{"formula": "AuBiF4", "sg": "I4_1/amd, No. 141", "xc": "HSE06", "remark": "without LO-TO splitting", "highest-frequency Γ mode without LO–TO splitting [cm^-1]": 409}
{"formula": "Hg3Zn2Se2Te3", "sg": "R3m, No. 160", "xc": "HSE06", "ΔHf [eV atom⁻¹]": -0.43}
{"formula": "MgAg2SnS4", "sg": "P-42m, No. 111", "xc": "PBEsol", "elastic Debye temperature θD [K]": 221.8}
{"formula": "NiCuIn4", "sg": "P4/mmm, No. 123", "case": "at 3 GPa", "xc": "HSE06", "average DOS within approximately ±0.2 eV of the Fermi level [states/eV per atom]": 0.285}